First-principles data

DFT (r2SCAN) run on Mg₂₃SnN₁₆ (011) surface (#1) finished: surface energy γ = 1.25 J m⁻²
DFT (r2SCAN) run on La₆O₈(O₂) (#12), (11-2) facet finished: surface energy γ = 0.71 J m⁻²
DFT (r2SCAN) run on YCu3S3 (Pnma), (021) surface finished: surface energy γ = 0.49 J m⁻²
DFT (r2SCAN) run on Ta₃Ga₂C₂ (01-13) surface (#164) finished: surface energy γ = 1.69 J m⁻²
r²SCAN+rVV10 run on KBi₂OS₂Cl (001) surface (#129) finished: surface energy γ = 0.20 J m⁻²
DFT (r2SCAN) run on Cd₂Pb₃Bi (101) surface (#141) (remark: perhaps lowered by a distortion) finished: surface energy γ = 0.33 J m⁻²
r²SCAN+rVV10 run on LiBr (F-43m), (331) surface finished: surface energy γ = 0.40 J m⁻²
DFT (r2SCAN) run on A15 Nb₃Pt (221) surface finished: surface energy γ = 2.65 J m⁻²
r²SCAN+rVV10 run on Cu₂ZnSnTe₃Se (10-1) surface (#8) finished: surface energy γ = 0.50 J m⁻²
DFT (r2SCAN) run on Li₃Ag₂AuGa₆O₁₂ (31-4) surface (#12) finished: surface energy γ = 1.22 J m⁻²
DFT (r2SCAN) run on Cs₂Ba₂Ca₃H₈S₂ (001) surface (#139) finished: surface energy γ = 0.32 J m⁻²
DFT (r2SCAN) run on FeCoP (20-21) surface (#189) finished: surface energy γ = 1.84 J m⁻²